DFT results

Calculations on La2Ag6Zn (P-3m1, No. 164) with r²SCAN yield a CIE L* of 83, an a* (CIELAB colour) of 2, a b* value of 10 and a C* value in CIELAB color space of 10.

Calculations on Cs2HBr (R3m, No. 160) with HSE yield a calculated energy band gap of 3.97 eV.